Simulation summary

H atom transfer from adsorbed CH3CH to the Al-terminated RuAl(100) surface, leaving CH3C* | r²SCAN+rVV10//rev-vdW-DF2 (remark: not checked against measurements) | reaction energy at infinite separation of the adsorbed species 0.84 eV
CdS [P63mc], I1-type BSF on (0001), 3% out-of-plane compression, with work against the resulting constant stress counted in the energy | HSE06 on r²SCAN geometries (remark: not checked against measurements) | planar fault energy 7.8 mJ/m²